First-principles data

1. bare TiN(100) versus amorphous SiO2 with 4.1 OH per nm², initial uptake of RuO4 after the inhibitor benzenethiol (100 Pa; a layer with a one-molecule gap in each cell wherever it stays), precursor at 10 Pa: transition-state theory on r2SCAN+rVV10 (no better than guessing on published processes) (remark: this method missed its lab check on sticking probabilities; first steps on ideal surfaces, not a film's selectivity; one patch of a glass that a learned potential made; the limits are for a further step that takes 1 s or no time; the slab has a lower form; this approach missed its lab check on selectivity; uptake on TiN(100) is rough) log₁₀ of uptake rate on TiN(100) over SiO$_2$ (lower limit, 150 °C) 11.3, log₁₀ of uptake rate on TiN(100) over SiO$_2$ (lower limit, 250 °C) 10.0, log₁₀ of uptake rate on TiN(100) over SiO$_2$ (lower limit, 350 °C) 9.1, upper end of the estimated range of log10 of the TiN(100)-to-SiO$_2$ uptake rate ratio at 150 °C 23.4, upper end of the estimated range of log10 of the TiN(100)-to-SiO$_2$ uptake rate ratio at 250 °C 22.0, upper end of the estimated range of log10 of the TiN(100)-to-SiO$_2$ uptake rate ratio at 350 °C 21.1